1. rhombohedral AlGa₆Sb₇ (#160): PET-OMat-S (machine-learned potential) elastic tensor component C44 26.69 GPa
2. CdZn2Sc2O6 (R3m): MACE-MPA-0+D3(BJ) (machine-learned potential) elastic tensor component C44 22.94 GPa, isotropic Poisson ratio (VRH) 0.378, longitudinal sound speed in the polycrystalline material 5.982 km s⁻¹, transverse wave speed c_T in a polycrystalline solid 2.646 km s⁻¹, Debye temperature derived from elastic moduli 377.9 K
3. trigonal Al₂Ga₃InSb₆ (#156): SevenNet-0 (machine-learned potential) elastic tensor component C44 14.24 GPa, isotropic Poisson ratio (VRH) 0.341, Vickers hardness predicted by an empirical model 2.278 GPa, longitudinal sound speed in the polycrystalline material 3.563 km s⁻¹, transverse wave speed c_T in a polycrystalline solid 1.752 km s⁻¹, Debye temperature derived from elastic moduli 186.0 K
4. rhombohedral ordered SnS₀.₇₅Te₀.₂₅ (#166): PET-OMAD-S (machine-learned potential) elastic tensor component C44 44.64 GPa, isotropic Poisson ratio (VRH) 0.308, longitudinal sound speed in the polycrystalline material 3.836 km s⁻¹, transverse wave speed c_T in a polycrystalline solid 2.021 km s⁻¹, Debye temperature derived from elastic moduli 229.1 K
5. Cu3Co2Ni (P4/mmm): SevenNet-l3i5 (machine-learned potential) elastic tensor component C44 108.2 GPa
6. Pb2AlNbO6 (P4/mmm): MACE-MPA-0 (machine-learned potential) elastic tensor component C44 98.32 GPa, isotropic Poisson ratio (VRH) 0.268, longitudinal sound speed in the polycrystalline material 5.935 km s⁻¹, transverse wave speed c_T in a polycrystalline solid 3.341 km s⁻¹, Debye temperature derived from elastic moduli 473.1 K
7. Y2ScInN4 (R3m): PET-OMat-S (machine-learned potential) elastic tensor component C44 80.50 GPa
8. tetragonal PbZrSr₂O₆ (#123): MACE-MPA-0+D3(BJ) (machine-learned potential) elastic tensor component C44 58.06 GPa, isotropic Poisson ratio (VRH) 0.276, longitudinal sound speed in the polycrystalline material 6.075 km s⁻¹, transverse wave speed c_T in a polycrystalline solid 3.380 km s⁻¹, Debye temperature derived from elastic moduli 454.6 K
9. Al3AsP2 (P3m1): PET-OMat-S (machine-learned potential) elastic tensor component C44 38.89 GPa, isotropic Poisson ratio (VRH) 0.258, Vickers hardness predicted by an empirical model 6.664 GPa, longitudinal sound speed in the polycrystalline material 6.988 km s⁻¹, transverse wave speed c_T in a polycrystalline solid 3.988 km s⁻¹, Debye temperature derived from elastic moduli 472.9 K
10. trigonal Al₃NiCoIr (#156): MACE-MPA-0 (machine-learned potential) elastic tensor component C44 65.01 GPa, isotropic Poisson ratio (VRH) 0.324, longitudinal sound speed in the polycrystalline material 5.885 km s⁻¹, transverse wave speed c_T in a polycrystalline solid 3.004 km s⁻¹, Debye temperature derived from elastic moduli 430.4 K
11. rhombohedral MgCaPI (#160): MACE-MPA-0+D3(BJ) (machine-learned potential) elastic tensor component C44 14.49 GPa
12. tetragonal AlNi (#123), lattice parameters set to TiAl values: PET-OMat-S (machine-learned potential) elastic tensor component C44 11.14 GPa, isotropic Poisson ratio (VRH) 0.242, longitudinal sound speed in the polycrystalline material 3.829 km s⁻¹, transverse wave speed c_T in a polycrystalline solid 2.233 km s⁻¹, Debye temperature derived from elastic moduli 291.3 K; vs experiment: unstrained AlNi (CsCl type (B2), Pm-3m): Poisson's ratio = 0.31
13. rhombohedral HgAc₄LiGe₂ (#166): PET-MAD-S 1.6 (machine-learned potential) elastic tensor component C44 5.20 GPa, isotropic Poisson ratio (VRH) 0.418, longitudinal sound speed in the polycrystalline material 2.503 km s⁻¹, transverse wave speed c_T in a polycrystalline solid 0.939 km s⁻¹, Debye temperature derived from elastic moduli 101.7 K
14. rhombohedral InBNSb (#160): PET-OMat-S (machine-learned potential) elastic tensor component C44 28.80 GPa
15. Ti (Fm-3m): DFT (PBE) elastic tensor component C44 58.07 GPa
16. rhombohedral VTaC₂ (#166): PET-OMat-S (machine-learned potential) elastic tensor component C44 203.0 GPa, isotropic Poisson ratio (VRH) 0.237, longitudinal sound speed in the polycrystalline material 7.106 km s⁻¹, transverse wave speed c_T in a polycrystalline solid 4.172 km s⁻¹, Debye temperature derived from elastic moduli 635.1 K
17. CuAu-ordered In₀.₅Ga₀.₅Sb: PET-OMAD-S+D3(BJ) (machine-learned potential) elastic tensor component C44 31.01 GPa, isotropic Poisson ratio (VRH) 0.300, Vickers hardness predicted by an empirical model 3.521 GPa, longitudinal sound speed in the polycrystalline material 3.734 km s⁻¹, transverse wave speed c_T in a polycrystalline solid 1.995 km s⁻¹, Debye temperature derived from elastic moduli 212.7 K
18. tetragonal MgCd₂Te₃ (#119): PET-OMat-S (machine-learned potential) elastic tensor component C44 17.53 GPa, isotropic Poisson ratio (VRH) 0.338, longitudinal sound speed in the polycrystalline material 3.243 km s⁻¹, transverse wave speed c_T in a polycrystalline solid 1.603 km s⁻¹, Debye temperature derived from elastic moduli 162.7 K
19. cubic Ir₃Si (#221): DFT (PBE) elastic tensor component C44 168.3 GPa, isotropic Poisson ratio (VRH) 0.305, longitudinal sound speed in the polycrystalline material 5.184 km s⁻¹, transverse wave speed c_T in a polycrystalline solid 2.743 km s⁻¹, Debye temperature derived from elastic moduli 378.3 K
20. rhombohedral PbRu₄Si₃ (#146): DFT (PBEsol) (remark: doubtful) elastic tensor component C44 91.24 GPa, isotropic Poisson ratio (VRH) 0.311, longitudinal sound speed in the polycrystalline material 5.516 km s⁻¹, transverse wave speed c_T in a polycrystalline solid 2.890 km s⁻¹, Debye temperature derived from elastic moduli 395.7 K
21. L12 FeNi₃: optB86b-vdW elastic tensor component C44 134.9 GPa, maximum spin magnetic moment on a single atom 2.833 μ_B; vs experiment: C44 = 124 GPa (298 K), ordered moment = 2.97 μB (Cu3Au type (L1_2), for Fe, 298 K, neutron diffraction and magnetization)
22. trigonal NiPtCu₂ (#156): SevenNet-0 (machine-learned potential) elastic tensor component C44 46.21 GPa, isotropic Poisson ratio (VRH) 0.359, longitudinal sound speed in the polycrystalline material 4.450 km s⁻¹, transverse wave speed c_T in a polycrystalline solid 2.087 km s⁻¹, Debye temperature derived from elastic moduli 298.8 K
23. In2NAs (P-4m2): PET-MAD-S 1.6 (machine-learned potential) elastic tensor component C44 41.84 GPa, isotropic Poisson ratio (VRH) 0.327, Vickers hardness predicted by an empirical model 5.148 GPa, longitudinal sound speed in the polycrystalline material 4.606 km s⁻¹, transverse wave speed c_T in a polycrystalline solid 2.335 km s⁻¹, Debye temperature derived from elastic moduli 281.8 K
24. CdZn4S5 (I-4m2): Stillinger-Weber (force field) elastic tensor component C44 25.27 GPa, isotropic Poisson ratio (VRH) 0.344, longitudinal sound speed in the polycrystalline material 5.067 km s⁻¹, transverse wave speed c_T in a polycrystalline solid 2.472 km s⁻¹, Debye temperature derived from elastic moduli 301.0 K